Computed values

monoclinic O11 Ta2 W2(0 0 1) (C2/m, No. 12); r2SCAN+rVV10; ionization potential (IP): 8.7 eV
monoclinic F1 O2 V1(1 0 1̄) (C2/c, No. 15); r2SCAN+U+rVV10; ionization potential (IP): 8.8 eV
orthorhombic Sn1 Te1(1 0 0) (Pnma, No. 62); r2SCAN; ionization potential (IP): 4.4 eV
orthorhombic B2 O6 Zn3(0 1 1) (Pnnm, No. 58); r2SCAN; ionization potential (IP): 6.4 eV